[Cu(NH₃)₅]2+ (solvent: water), square pyramidal, doublet | B3LYP-D4/C-PCM with no outer waters | highest harmonic wavenumber: 3573 cm-1
[HfCl₂(OH)₄]²⁻(aq), octahedral, singlet | B3LYP-D4/C-PCM with no outer waters | highest harmonic wavenumber: 3843 cm-1
[MoO₃(C₂H₄NO₂)₂]²⁻(aq), distorted octahedral, singlet, ligand bound by 2 amine N and 1 carboxyl O; ligand, in any protonation state: glycinate | B3LYP-D4/C-PCM with no outer waters | highest harmonic wavenumber: 3545 cm-1
[Ga(C₆H₄O₂)(H₂O)₄]⁺(aq), octahedral, singlet, ligand bound by 2 phenolic O; ligand, in any protonation state: catecholate | B3LYP-D4/C-PCM with no outer waters | highest harmonic wavenumber: 3800 cm-1
aqueous [Fe(C2H4NO2)(H2O)4]²⁺, octahedral, sextet, ligand bound by 1 O on N and 1 carbonyl O, protonated at amide N; ligand, in any protonation state: acetohydroxamate | B3LYP-D4/C-PCM with no outer waters | highest harmonic wavenumber: 3816 cm-1
aqueous [CdF(H2O)5]⁺, octahedral, singlet | B3LYP-D4/C-PCM with no outer waters | highest harmonic wavenumber: 3831 cm-1
aqueous [AsCl2(OH)2]⁻, seesaw, singlet | B3LYP-D4/C-PCM with no outer waters | highest harmonic wavenumber: 3707 cm-1
[Pd(C₃H₄N₂)(OH)(H₂O)₂]⁺(aq), square planar, singlet, ligand bound by 1 ring N, protonated at ring N; ligand, in any protonation state: imidazole | B3LYP-D4/C-PCM with no outer waters | highest harmonic wavenumber: 3797 cm-1
[Ti(C₃H₆NO₂)(OH)₃(H₂O)]⁰(aq), distorted octahedral, singlet, ligand bound by 1 amine N and 1 carboxyl O; ligand, in any protonation state: L-alaninate | B3LYP-D4/C-PCM with no outer waters | highest harmonic wavenumber: 3832 cm-1
[CuF₃]²⁻(aq), distorted T-shaped, singlet | B3LYP-D4/C-PCM with no outer waters | highest harmonic wavenumber: 467 cm-1
aqueous [Ni(C2H7O7P2)(H2O)5]⁺, octahedral, triplet, ligand bound by 1 phosphoryl O, protonated at alcohol O and phosphoryl O ×3; ligand, in any protonation state: 1-hydroxyethane-1,1-diphosphonate | B3LYP-D4/C-PCM with no outer waters | highest harmonic wavenumber: 3825 cm-1
[Si(C₂H₄NO₂)₂(OH)₂]⁰(aq), octahedral, singlet, ligand bound by 2 amine N and 2 carboxyl O; ligand, in any protonation state: glycinate | B3LYP-D4/C-PCM with no outer waters | highest harmonic wavenumber: 3827 cm-1
aqueous [SnF₂(OH)]⁻ ion, trigonal pyramidal, singlet | B3LYP-D4/C-PCM with no outer waters | highest harmonic wavenumber: 3789 cm-1
aqueous [Hf(C₆H₄O₂)(OH)₃(H₂O)]⁻ ion, distorted octahedral, singlet, ligand bound by 2 phenolic O; ligand, in any protonation state: catecholate | B3LYP-D4/C-PCM with no outer waters | highest harmonic wavenumber: 3852 cm-1
[Ge(C₂H₄NO₂)(OH)₅]²⁻(aq), octahedral, singlet, ligand bound by 1 amine N; ligand, in any protonation state: glycinate | B3LYP-D4/C-PCM with no outer waters | highest harmonic wavenumber: 3814 cm-1
aqueous-phase [In(NH₃)₃(H₂O)₃]3+, octahedral, singlet | B3LYP-D4/C-PCM with no outer waters | highest harmonic wavenumber: 3803 cm-1
aqueous [Cr(HO2)(H2O)5]²⁺, octahedral, quartet, ligand bound by 1 O, protonated at O; ligand, in any protonation state: peroxide | B3LYP-D4/C-PCM with no outer waters | highest harmonic wavenumber: 3800 cm-1
aqueous [MnCl₂(OH)(H₂O)]⁻ ion, tetrahedral, sextet | B3LYP-D4/C-PCM with no outer waters | highest harmonic wavenumber: 3823 cm-1
aqueous [ReO₃(O₂)]⁻ ion, roughly trigonal bipyramidal, singlet, ligand bound by 2 O; ligand, in any protonation state: peroxide | B3LYP-D4/C-PCM with no outer waters | highest harmonic wavenumber: 986 cm-1
[TiO(NO₃)(OH)(H₂O)₃]⁰(aq), distorted octahedral, singlet, ligand bound by 1 O; ligand, in any protonation state: nitrate | B3LYP-D4/C-PCM with no outer waters | highest harmonic wavenumber: 3840 cm-1
[Ni(C₂H₃O₂)(H₂O)₅]⁺(aq), octahedral, triplet, ligand bound by 1 carboxyl O; ligand, in any protonation state: acetate | B3LYP-D4/C-PCM with no outer waters | highest harmonic wavenumber: 3825 cm-1
aqueous [Pt(OH)3(H2O)]⁻, square planar, singlet | B3LYP-D4/C-PCM with no outer waters | highest harmonic wavenumber: 3787 cm-1
[Zn(C₃H₆NO₂)(H₂O)₄]⁺(aq), octahedral, singlet, ligand bound by 1 amine N and 1 carboxyl O; ligand, in any protonation state: L-alaninate | B3LYP-D4/C-PCM with no outer waters | highest harmonic wavenumber: 3830 cm-1
aqueous [Ti(C₂O₄)(OH)₃(H₂O)]⁻ ion, distorted octahedral, singlet, ligand bound by 2 carboxyl O; ligand, in any protonation state: oxalate | B3LYP-D4/C-PCM with no outer waters | highest harmonic wavenumber: 3828 cm-1